Computed values

The (112̄0) facet of trigonal CsScCdBr₆ (P312) (14.0 Å film) was studied in HISS (remark: doubtful: it includes the strain energy of another functional's geometry), where its surface energy equals 0.12 J m⁻².
Within optB88-vdW, the (112̄0) facet of trigonal Ta₂NbCN₂ (P3m1) (7.4 Å film) (remark: doubtful: it includes the strain energy of another functional's geometry) is found to have a surface energy of 3.24 J m⁻².
Within MS0, the (0001) facet of trigonal Cs₂TaBr₆ (P3̄m1) (18.8 Å film) is found to have a surface energy of 0.04 J m⁻².
Within r2SCAN, the (100) facet of orthorhombic CoSi (Pnma) (7.9 Å film) is found to have a surface energy of 2.78 J m⁻².
Within LDA (VWN), the (11-20) surface of La3BiS2 (P-3m1) (8.6 Å film) (remark: doubtful: it includes the strain energy of another functional's geometry) is found to have a surface energy of 1.06 J m⁻².
Within HISS+SOC, the (010) facet of monoclinic Sr₂ZnPBi (P2₁/m) (4.5 Å film) (remark: doubtful: it includes the strain energy of another functional's geometry) is found to have a surface energy of 0.68 J m⁻².
Within PBEsol, the (100) facet of tetragonal TiCoNiZn (I4̄m2) (5.8 Å film) is found to have a surface energy of 2.42 J m⁻².
Within vdW-DF2, the (001) surface of MnPd10 (C2/m) (11.8 Å film) (remark: doubtful: it includes the strain energy of another functional's geometry) is found to have a surface energy of 1.18 J m⁻².
In the lab, Pt (Fm-3m) shows a mean surface energy of 2.28 J/m² (solid at melting point). Within HSE06, the (110) facet of tetragonal Pt (I4/mmm) (21.3 Å film) (remark: doubtful: it includes the strain energy of another functional's geometry) is found to have a surface energy of 1.46 J m⁻².
The (001) surface of scheelite-type BaMoO4 (I41/a) (6.3 Å film) was studied in MACE-MPA-0 (machine-learned potential), where its surface energy equals 0.38 J m⁻².
The (110) facet of tetragonal La₂AsTe (P4/mmm) (6.3 Å film) was studied in HSE03 (remark: doubtful: it includes the strain energy of another functional's geometry), where its surface energy equals 0.49 J m⁻².
The (110) facet of tetragonal ordered BeSe₀.₅Te₀.₅ (I4̄2d) (5.7 Å film) was studied in HSE03 (remark: doubtful: it includes the strain energy of another functional's geometry), where its surface energy equals 0.49 J m⁻².
Within r2SCAN+rVV10, the (100) surface of CsCo3O6 (C2/m) (9.4 Å film) (remark: doubtful: it includes the strain energy of another functional's geometry) is found to have a surface energy of 1.05 J m⁻².
The (100) facet of tetragonal FePt₄Pd₄ (I4/mmm) (8.2 Å film) was studied in r2SCAN, where its surface energy equals 2.07 J m⁻².
The (110) facet of orthorhombic La₄SbSe₂S (Imma) (9.1 Å film) was studied in r2SCAN, where its surface energy equals 0.52 J m⁻².
Within HSE06, the (100) facet of triclinic Ni₂Cu₁₃ (P1̄) (8.1 Å film) (remark: doubtful: it includes the strain energy of another functional's geometry) is found to have a surface energy of 1.65 J m⁻².
Within PBEsol, the (100) facet of monoclinic CaSc₂Zn₉ (C2/m) (8.5 Å film) is found to have a surface energy of 1.31 J m⁻².
The (100) facet of monoclinic Pd₅Au (C2/m) (6.8 Å film) was studied in HSE12 (remark: doubtful: it includes the strain energy of another functional's geometry), where its surface energy equals 1.25 J m⁻².
Within PBEsol, the (110) facet of orthorhombic ordered CdS₀.₇₅Se₀.₂₅ (Pmn2₁) (10.9 Å film) is found to have a surface energy of 0.37 J m⁻².
Within HISS, the (010) facet of orthorhombic Sc₆Ir₅Pt (Cmmm) (6.6 Å film) (remark: doubtful: it includes the strain energy of another functional's geometry) is found to have a surface energy of 2.24 J m⁻².
Within r2SCAN, the (010) facet of monoclinic Sr₂ZnAl₃ (Cm) (4.7 Å film) is found to have a surface energy of 0.87 J m⁻².
Within r2SCAN, the (010) facet of orthorhombic Pt₃Sb₂ (Ibam) (11.0 Å film) is found to have a surface energy of 0.71 J m⁻².
Within optB88-vdW, the (110) facet of cubic Cs₂AgIrCl₆ (Fm3̄m) (10.7 Å film) (remark: doubtful: it includes the strain energy of another functional's geometry) is found to have a surface energy of 0.42 J m⁻².
Within HISS+SOC, the (100) surface of Sc2Pt2Ga (Immm) (4.2 Å film) (remark: doubtful: it includes the strain energy of another functional's geometry) is found to have a surface energy of 1.72 J m⁻².
The (112̄0) facet of trigonal RbMgRhCl₆ (P312) (6.2 Å film) was studied in PBEsol, where its surface energy equals 0.33 J m⁻².
The (101̄1) facet of hexagonal Yb₅Si₃ (P6₃/mcm) (7.1 Å film) was studied in HISS (remark: doubtful: it includes the strain energy of another functional's geometry), where its surface energy equals 0.83 J m⁻².
The (100) surface of NaCoF3 (Pnma) (5.6 Å film) was studied in PET-OMat-S (machine-learned potential) (remark: not the ground state), where its surface energy equals 0.49 J m⁻².
The (110) facet of tetragonal V₃Cr₅ (P4/mmm) (8.1 Å film) was studied in PET-OMat-S (machine-learned potential), where its surface energy equals 3.00 J m⁻².
Within PBEsol, the (001) facet of lisiguangite (CuPtBiS₃) (6.2 Å film) is found to have a surface energy of 0.38 J m⁻².
The (101) facet of tetragonal Nb₄CrSi₃ (I4/mcm) (8.8 Å film) was studied in HSE06 (remark: doubtful: it includes the strain energy of another functional's geometry), where its surface energy equals 2.53 J m⁻².
Within PBEsol, the (001) facet of monoclinic Co₅Ni₂ (C2/m) (10.8 Å film) is found to have a surface energy of 3.01 J m⁻².
The (001) facet of monoclinic PtNiZn₃ (C2/c) (4.3 Å film) was studied in HSE12s+SOC (remark: doubtful: it includes the strain energy of another functional's geometry), where its surface energy equals 1.23 J m⁻².